First-principles data

An H atom (neighbours Zn at 1.56 Å (which has 2 O), Zn at 1.99 Å (4 O); nearest O at 2.50 and 2.64 Å) at an O vacancy with one H 2.5 Å away (charge 0; as H on metal; the missing O was bonded to 1 Ga and 2 Zn; the metals nearest to the vacant site are Ga at 1.7 Å, Zn at 1.8 Å, Zn at 2.2 Å, Ga at 3.5 Å and Zn at 3.6 Å) in low-density amorphous InGaZnO$_4$ (5.24 g/cm³) was studied in r²SCAN (remark: a learned potential made the glass; this form is never the stable one in HSE06), where its spin-up minus spin-down s-electron count in the atomic PAW sphere equals 0.019 electrons. Within r²SCAN, a Ga atom (neighbours O at 1.84, 1.85 and 1.87 Å; nearest metal Zn at 2.69 Å; 1.87 Å from the defect) with the most spin in its sphere at an O vacancy holding one H (charge 0; as H on metal; the missing O was bonded to 2 Ga and 1 Zn; nearest metals Zn at 1.7 Å, Ga at 1.9 Å, Ga at 1.9 Å, Ga at 3.1 Å and Zn at 3.3 Å) in amorphous In-Ga-Zn oxide (In:Ga:Zn = 1:2:1) (remark: a learned potential made the glass; it may ionize in a larger cell; this form is never the stable one in HSE06) is found to have a spin-up minus spin-down s-electron count in the atomic PAW sphere of 0.106 electrons, a l = 1 projected spin population in the atom's PAW augmentation sphere of 0.089 electrons and a d-orbital spin population in the atom's PAW sphere of 0.007 electrons.